{"formula": "LaScSi2B2O10", "sg": "Pc", "case": "ion: Cu, by: interstitial, directions: 1", "xc": "HSE06 (on a learned potential's structures, which DFT didn't relax again where its forces were small, with any size correction from that potential's own relaxations, and in HSE06's lattice)", "lowest barrier to long-range interstitial Cu migration with the HSE06 hybrid functional [eV]": 2.97}
{"formula": "pyrochlore La2Ti2O7", "case": "ion: Cu, by: interstitial, directions: 1", "xc": "HSE06 (on a learned potential's structures, which DFT didn't relax again where its forces were small, with any size correction from that potential's own relaxations, and in HSE06's lattice)", "lowest barrier to long-range interstitial Cu migration with the HSE06 hybrid functional [eV]": 1.49}
{"formula": "Fe8TiO14", "sg": "R3", "case": "ion: Cu, by: interstitial, directions: 1", "xc": "a search for hops corrected in HSE06 (with a learned potential, which alone relaxed some or all structures)", "remark": "here with no correction for the supercell's size", "lowest barrier to long-range interstitial Cu migration with the HSE06 hybrid functional [eV]": 3.67}
{"formula": "CaTa2O6", "sg": "Pnma", "case": "ion: Cu, by: interstitial, directions: 1", "xc": "HSE06 (on a learned potential's structures, which DFT didn't relax again where its forces were small, with any size correction from that potential's own relaxations, and in HSE06's lattice)", "lowest barrier to long-range interstitial Cu migration with the HSE06 hybrid functional [eV]": 1.20}
{"formula": "Pb4BiFeTi4O15", "sg": "Cmm2", "xc": "a search for hops corrected in HSE06 (with a learned potential, which alone relaxed some or all structures)", "remark": "here with no correction for the supercell's size", "lowest barrier to long-range interstitial Cu migration with the HSE06 hybrid functional [eV]": 0.65}
{"formula": "GaCrRh2O6", "sg": "C2/c", "case": "ion: Cu, by: interstitial, directions: 1", "xc": "HSE06 (on a learned potential's structures, which DFT didn't relax again where its forces were small, with any size correction from that potential's own relaxations, and in HSE06's lattice)", "lowest barrier to long-range interstitial Cu migration with the HSE06 hybrid functional [eV]": 1.77}
{"formula": "TiSn2O6", "sg": "P42/mnm", "xc": "HSE06 (on a learned potential's structures, which DFT didn't relax again where its forces were small, with any size correction from that potential's own relaxations, and in HSE06's lattice)", "remark": "here with no correction for the supercell's size", "lowest barrier to long-range interstitial Cu migration with the HSE06 hybrid functional [eV]": 0.53}
{"formula": "Mg3ZnO4", "sg": "I-43m", "case": "ion: Cu, by: interstitial, directions: 1", "xc": "a search for hops corrected in HSE06 (with a learned potential, which alone relaxed some or all structures)", "remark": "here with no correction for the supercell's size", "lowest barrier to long-range interstitial Cu migration with the HSE06 hybrid functional [eV]": 1.95}
{"formula": "SrIn2O4", "sg": "Pnma", "xc": "a search for hops corrected in HSE06 (with a learned potential, which alone relaxed some or all structures)", "lowest barrier to long-range interstitial Cu migration with the HSE06 hybrid functional [eV]": 0.52}
{"formula": "Cs3K(SO4)Te", "sg": "Pmc21", "case": "ion: Cu, by: interstitial, directions: 1", "xc": "HSE06 (on a learned potential's structures, which DFT didn't relax again where its forces were small, with any size correction from that potential's own relaxations, and in HSE06's lattice)", "lowest barrier to long-range interstitial Cu migration with the HSE06 hybrid functional [eV]": 1.23}
{"formula": "Ac2Hf2O7", "sg": "Fd-3m", "case": "ion: Cu, by: interstitial, directions: 1", "xc": "HSE06 (on a learned potential's structures, which DFT didn't relax again where its forces were small, with any size correction from that potential's own relaxations, and in HSE06's lattice)", "lowest barrier to long-range interstitial Cu migration with the HSE06 hybrid functional [eV]": 1.62}
{"formula": "Ni2FeTaO6", "sg": "R3", "case": "ion: Cu, by: interstitial, directions: 1", "xc": "HSE06 (on a learned potential's structures, which DFT didn't relax again where its forces were small, with any size correction from that potential's own relaxations, and in HSE06's lattice)", "remark": "here with no correction for the supercell's size", "lowest barrier to long-range interstitial Cu migration with the HSE06 hybrid functional [eV]": 1.05}
{"formula": "BaHf(BO3)2", "sg": "R-3", "case": "ion: Cu, by: interstitial, directions: 1", "xc": "HSE06 (on a learned potential's structures, which DFT didn't relax again where its forces were small, with any size correction from that potential's own relaxations, and in HSE06's lattice)", "lowest barrier to long-range interstitial Cu migration with the HSE06 hybrid functional [eV]": 0.25}
{"formula": "alpha-Ga2O3", "sg": "R-3c", "case": "ion: Cu, by: interstitial, directions: 1", "xc": "a search for hops corrected in HSE06 (with a learned potential, which alone relaxed some or all structures)", "lowest barrier to long-range interstitial Cu migration with the HSE06 hybrid functional [eV]": 1.32}
{"formula": "LuSiO2(BO3)", "sg": "P21/c", "xc": "a search for hops corrected in HSE06 (with a learned potential, which alone relaxed some or all structures)", "lowest barrier to long-range interstitial Cu migration with the HSE06 hybrid functional [eV]": 0.1}
{"formula": "BaTcO3", "sg": "P63/mmc", "case": "ion: Cu, by: interstitial, directions: 1", "xc": "a search for hops corrected in HSE06 (with a learned potential, which alone relaxed some or all structures)", "lowest barrier to long-range interstitial Cu migration with the HSE06 hybrid functional [eV]": 2.79}
{"formula": "monoclinic LaVO4", "xc": "HSE06 (on a learned potential's structures, which DFT didn't relax again where its forces were small, with any size correction from that potential's own relaxations, and in HSE06's lattice)", "remark": "here with no correction for the supercell's size", "lowest barrier to long-range interstitial Cu migration with the HSE06 hybrid functional [eV]": 1.30}
{"formula": "Mn3Al2Si3O12", "sg": "Ia-3d", "case": "ion: Cu, by: interstitial, directions: 1", "xc": "a search for hops corrected in HSE06 (with a learned potential, which alone relaxed some or all structures)", "lowest barrier to long-range interstitial Cu migration with the HSE06 hybrid functional [eV]": 1.02}
{"formula": "Sr7Mg5Si8O28", "sg": "P1", "case": "ion: Cu, by: interstitial, directions: 1", "xc": "a search for hops corrected in HSE06 (with a learned potential, which alone relaxed some or all structures)", "remark": "here with no correction for the supercell's size", "lowest barrier to long-range interstitial Cu migration with the HSE06 hybrid functional [eV]": 2.29}
{"formula": "NaBaGeTaO6", "sg": "F-43m", "case": "ion: Cu, by: interstitial, directions: 1", "xc": "HSE06 (on a learned potential's structures, which DFT didn't relax again where its forces were small, with any size correction from that potential's own relaxations, and in HSE06's lattice)", "lowest barrier to long-range interstitial Cu migration with the HSE06 hybrid functional [eV]": 2.87}
{"formula": "Mn3(AsO4)2", "sg": "P21/c", "xc": "HSE06 (on a learned potential's structures, which DFT didn't relax again where its forces were small, with any size correction from that potential's own relaxations, and in HSE06's lattice)", "remark": "here with no correction for the supercell's size", "lowest barrier to long-range interstitial Cu migration with the HSE06 hybrid functional [eV]": 1.14}
{"formula": "Ga3Al5O12", "sg": "C2/m", "case": "ion: Cu, by: interstitial, directions: 1", "xc": "HSE06 (on a learned potential's structures, which DFT didn't relax again where its forces were small, with any size correction from that potential's own relaxations, and in HSE06's lattice)", "lowest barrier to long-range interstitial Cu migration with the HSE06 hybrid functional [eV]": 4.42}
{"formula": "FeIn2CrO6", "sg": "Ibca", "xc": "HSE06 (on a learned potential's structures, which DFT didn't relax again where its forces were small, with any size correction from that potential's own relaxations, and in HSE06's lattice)", "lowest barrier to long-range interstitial Cu migration with the HSE06 hybrid functional [eV]": 0.59}
{"formula": "Mg3WO6", "sg": "Ia-3", "case": "ion: Cu, by: interstitial, directions: 1", "xc": "HSE06 (on a learned potential's structures, which DFT didn't relax again where its forces were small, with any size correction from that potential's own relaxations, and in HSE06's lattice)", "lowest barrier to long-range interstitial Cu migration with the HSE06 hybrid functional [eV]": 0.64}
{"formula": "LaP2O2N3", "sg": "P21/c", "case": "ion: Cu, by: interstitial, directions: 1", "xc": "a search for hops corrected in HSE06 (with a learned potential, which alone relaxed some or all structures)", "lowest barrier to long-range interstitial Cu migration with the HSE06 hybrid functional [eV]": 2.56}
{"formula": "Mg6TiO8", "sg": "Cmcm", "case": "ion: Cu, by: interstitial, directions: 1", "xc": "HSE06 (on a learned potential's structures, which DFT didn't relax again where its forces were small, with any size correction from that potential's own relaxations, and in HSE06's lattice)", "lowest barrier to long-range interstitial Cu migration with the HSE06 hybrid functional [eV]": 4.85}
{"formula": "Ni9V2O12", "sg": "C2/m", "case": "ion: Cu, by: interstitial, directions: 1", "xc": "a search for hops corrected in HSE06 (with a learned potential, which alone relaxed some or all structures)", "remark": "here with no correction for the supercell's size", "lowest barrier to long-range interstitial Cu migration with the HSE06 hybrid functional [eV]": 3.30}
{"formula": "La4Ti3O12", "sg": "P21/c", "case": "ion: Cu, by: interstitial, directions: 1", "xc": "a search for hops corrected in HSE06 (with a learned potential, which alone relaxed some or all structures)", "lowest barrier to long-range interstitial Cu migration with the HSE06 hybrid functional [eV]": 2.83}
{"formula": "calcium ferrite-type CaAl2O4", "case": "ion: Cu, by: interstitial, directions: 1", "xc": "HSE06 (on a learned potential's structures, which DFT didn't relax again where its forces were small, with any size correction from that potential's own relaxations, and in HSE06's lattice)", "lowest barrier to long-range interstitial Cu migration with the HSE06 hybrid functional [eV]": 0.15}
{"formula": "Mg3(BO3)2", "sg": "Pnnm", "case": "ion: Cu, by: interstitial, directions: 1", "xc": "HSE06 (on a learned potential's structures, which DFT didn't relax again where its forces were small, with any size correction from that potential's own relaxations, and in HSE06's lattice)", "lowest barrier to long-range interstitial Cu migration with the HSE06 hybrid functional [eV]": 1.26}
{"formula": "SrTa2O6", "sg": "I4/mmm", "case": "ion: Cu, by: interstitial, directions: 1", "xc": "HSE06 (on a learned potential's structures, which DFT didn't relax again where its forces were small, with any size correction from that potential's own relaxations, and in HSE06's lattice)", "remark": "here with no correction for the supercell's size", "lowest barrier to long-range interstitial Cu migration with the HSE06 hybrid functional [eV]": 4.23}
{"formula": "Mg4TiGe3O12", "sg": "R-3", "case": "ion: Cu, by: interstitial, directions: 1", "xc": "a search for hops corrected in HSE06 (with a learned potential, which alone relaxed some or all structures)", "remark": "here with no correction for the supercell's size", "lowest barrier to long-range interstitial Cu migration with the HSE06 hybrid functional [eV]": 1.00}